Calculated properties

Task: estimate the HSE06 result for C on O's site next to Zr on Hf's site in monoclinic HfO2 (P21/c) (charge +3, spin 1/2, on the O site with 3 Hf at a mean 2.08 Å, about C1 symmetry, nucleus: Zr with 6 O at 2.01 to 2.22 Å and 1 C at 2.63 Å, part of the defect, 2.63 Å from the atom with the most spin) (remark: the isotropic part lacks core polarization).
Answer: Zr-91 spin-dipolar hyperfine constant A_dip (A∥ = A_iso + 2A_dip) -0.80 MHz

Q: What does HISS give for a near-interface V_O–H defect in the m-HfO₂(001)/a-SiO₂ stack (0.2 Å from interface 1, on the monoclinic HfO₂ side) (remark: one site in one model; the defect moves or rebonds away from this site; the passivant doesn't stay bonded at the defect; includes a wider rearrangement of the stack; its depth differs with its charge; not checked against measurements)?
A: The passivation reaction energy (negative if exothermic) exchanging atoms with H2 molecules (Fermi level at mid-gap of monoclinic HfO2) is -0.16 eV.

Task: estimate the B3LYP-D4/C-PCM result for the third intermediate in the aqueous cleavage of the Si-N bond of Si(NHSiH3)(NH2)2-NHSiH3 (a cluster model of silicon nitride) by H2PO4⁻ (3 further explicit waters, etchant at 1 mol/L, associative path; at this point: adduct).
Answer: internuclear distance of the scissile Si–N bond to the leaving group 2.012 Å, new Si–O bond length 1.651 Å and angle between the newly formed bond and the leaving-group bond 86 deg

Task: estimate the HSE06 result for Cl on C's site next to interstitial F in 4H-SiC (P63mc) (4H polytype, charge -1, spin 1/2, on the hexagonal site of C, about C1 symmetry, nucleus: F with 1 Si at 1.77 Å, part of the defect, 2.84 Å from the atom with the most spin) (remark: in a test radical the isotropic part was over 25% off the all-electron value).
Answer: principal fluorine-19 hyperfine coupling closest to zero -0.45 MHz, middle-magnitude ¹⁹F HFC tensor principal component -4.11 MHz, principal value of A(¹⁹F) with the largest magnitude -4.41 MHz and AFC^core(¹⁹F) 0.15 MHz

Q: What does HISS give for H_i near the interface of In₀.₅Ga₀.₅P grown pseudomorphically on GaAs(001) (0.4 Å into the GaAs from interface 1, bonded to 1 P at charge +1, bonded to 1 Ga at charge -1, Fermi level at the VBM of GaAs, against H2 molecules) (remark: one site in one model; its depth differs with its charge; not checked against measurements)?
A: The E^f (q = -1) is 2.57 eV.

Q: What does r2SCAN ΔSCF on r2SCAN+rVV10 geometries give for a surface Ga atom (bonded to 3 N, and to Cl of the adsorbate; 1.9 Å below the adsorbate-free surface's top heavy atom) beside reacted SiMe3Cl (split into C3H10OSi (with OH from the slab, with no bond to the surface) and Cl (on Ga)) on (0001) face of GaN with three quarters of its outermost gallium atoms bound to OH and the remainder to H₂O (coverage = 0.95/nm2) (remark: its lab check passed, but had no case like this; the slab has an unscreened polarization field; the surface is metastable, as it has a lower form; the slab's own field lowers the top's lines by roughly 0.2 eV against the substrate's; its calibration, in a metal, may not carry over; other products may be lower)?
A: The BE(Ga 2p3/2) relative to E_vac of the surface prior to adsorption (single-line experimental calibration) is 1122.35 eV.

Task: estimate the HSE06 result for an O vacancy near the interface of orthorhombic HfO2(100) on amorphous Al2O3 (0.1 Å into the amorphous Al2O3 from interface 2, at a site bonded to 2 Al + 2 Hf) (remark: one site in one model).
Answer: net spin magnetic moment in charge state -2 0.00 Bohr magnetons and closest Al–Al distance across the vacancy at charge -2 2.76 Å

Task: estimate the r²SCAN result for P replacing Ru at the coincidence interface between RuAl(110) and Ti(0001) (one impurity atom per 1.26 nm², near-coincidence match of 10:18 surface cells, in-plane rotation 5.3°, misfit accommodated by straining the titanium -2.2% and -4.2%) (remark: not checked against measurements; an idealized interface, with no sites tried inside the Ti; the conductor would break within itself first).
Answer: ΔE_seg (substitutional in bulk RuAl → Ti fracture surface, negative means binding) -2.50 eV

Task: estimate the DD-r2SCAN result for the Hᵢ–S(P) complex in zincblende GaP (ground-state structure at each charge state q) (remark: the pair may not be bound; not checked against measurements).
Answer: lowest principal value of the elastic dipole tensor for q = +2, EF = E_VBM (positive = expansive) 6.3 eV, intermediate principal component of the defect elastic dipole in charge state +2, Fermi energy at the valence-band maximum, positive for a defect that expands the host 6.9 eV and P1 in the +2 charge state for EF = Ev (elastic dipole principal values ordered P1 ≥ P2 ≥ P3, positive for dilatation of the crystal) 11.5 eV

Task: estimate the PBE0-D3(BJ)/SMD//B3LYP-D4 result for the aqueous oxidation of the Ge-Ge bond of Ge(OGeH3)2(GeH3)-GeH3 (a cluster model of germanium under its native oxide) by peracetic acid (stepwise oxidative pathway, 1 M etchant, 3 added explicit waters) (remark: this method missed its lab check; ωB97M-V's barriers for Ge and SiGe are far above those from measured etch rates).
Answer: ΔG‡ at 25 °C (maximum rise in G from the reactants or any prior minimum) 87.3 kJ mol⁻¹ and log10 k (Eyring, per bond, k in s⁻¹, 25 °C, 1 M etchant) -2.5

Task: estimate the HSE06 ΔSCF on r2SCAN geometries result for a Ga atom (with a share of the trapped electrons; neighbours O at 1.83, 1.85 and 1.99 Å; nearest metal Ga at 2.42 Å; 1.27 Å from the defect) at an O vacancy (charge 0; the missing O was bonded to 2 Ga and 1 Zn; nearest metals Ga at 1.3 Å, Ga at 1.5 Å, Zn at 2.6 Å, Zn at 3.1 Å and Zn at 3.1 Å) in amorphous gallium zinc oxide with an atomic Ga:Zn ratio of 1:5 (remark: not checked against measurements; a learned potential made the glass).
Answer: Ga 2p chemical shift in binding energy, referenced to the average of all Ga sites in the defect-free film -0.58 eV

Task: estimate the optB88-vdW//rev-vdW-DF2 result for the reaction Al(MeCp)Cl* → AlCl* + (MeCp)* on Al-terminated D023-ZrAl3(110) (remark: the same calculation in rev-vdW-DF2 missed its lab check).
Answer: barrier height from the adsorbed reactant to the transition state 0.44 eV

Task: estimate the HSE06 result for interstitial O near the interface of Al2O3 on cation-terminated In0.5Ga0.5As(001) (0.7 Å into the In0.5Ga0.5As from interface 2, the lower cation-terminated (001) face of In0.5Ga0.5As against Al2O3, bonded to 1 As + 1 In at charge +2, bonded to 1 Al + 1 Ga + 1 In at charge -2) (remark: one site in one model; one charge is only metastable; includes a wider rearrangement of the stack; the defect moves or rebonds away from this site; not converged with the cell's size; its depth differs with its charge; this method missed its lab check; includes rebonding).
Answer: ΔQ = (Σ mi ΔR_i²)^½ between charge states 0 and -1 25.5 amu^½ Å

Q: What does G0W0@ωB97X-D3(BJ)//ωB97X-D3(BJ) give for gaseous RuBr2(CO) (name: dibromo(carbonyl)ruthenium) (remark: not checked against measurements)?
A: The binding energy of occupied level 7, counted from the highest, with levels of like energy grouped is 11.2 eV, the binding energy of occupied level 8, counted from the highest, with levels of like energy grouped is 11.2 eV, the binding energy of occupied level 9, counted from the highest, with levels of like energy grouped is 11.7 eV, the binding energy of occupied level 10, counted from the highest, with levels of like energy grouped is 12.2 eV, the binding energy of occupied level 11, counted from the highest, with levels of like energy grouped is 12.8 eV and the binding energy of occupied level 12, counted from the highest, with levels of like energy grouped is 13.0 eV.

Q: What does LC-ωPBE-D3(BJ)/SMD//B3LYP-D4 give for the aqueous cleavage of the B-O bond of B(OH)2-OSi(OH)3 (a cluster model of borosilicate glass) by HF (no further explicit waters, etchant at 1 mol/L, associative path) (remark: this method missed its lab check)?
A: The G_rel of the reactant complex (RC) at 25 °C, with the infinitely separated reactants set to zero is 8.7 kJ mol⁻¹, the Gibbs free energy at 25 °C of adduct intermediate Int1 referenced to the infinitely separated reactants is 70.7 kJ mol⁻¹, the ΔG(separated reactants → TS2) at 25 °C (H transfer) is 84.8 kJ mol⁻¹, the ΔG(separated reactants → adduct Int2) at 25 °C is 5.4 kJ mol⁻¹, the Gibbs energy of the third activated complex (breaking of the B-O bond and transfer of H) minus that of the separated reactants at 25 °C is 98.8 kJ mol⁻¹ and the G(product complex) − G(separated reactants) at 25 °C is -3.0 kJ mol⁻¹.

Task: estimate the HSE06 result for the V(O)–Sc(Zr) complex in monoclinic ZrO₂ (charge +2, spin 1/2, on the O site with 3 Zr at a mean 2.09 Å, about C1 symmetry, nucleus: Zr with 6 O at 2.03 to 2.26 Å, 3.61 Å from the atom with the most spin) (remark: the isotropic part lacks core polarization).
Answer: Zr-91 spin-dipolar hyperfine constant A_dip (A∥ = A_iso + 2A_dip) -0.29 MHz